We ran r²SCAN+rVV10 on In-substituted wurtzite Zn₀.₆₇Mg₀.₃₃O (cation-site fraction 4.17%) with compensating cation vacancies (cation-site fraction 2.08%) (zero pressure, one Zn₂₉Mg₁₆In₂O₄₈ SQS, single-domain state) (remark: this method missed its lab check) and found that its piezoelectric coefficient d31 is -9.5 pm/V and its piezoelectric coefficient d15 is -10.3 pm/V.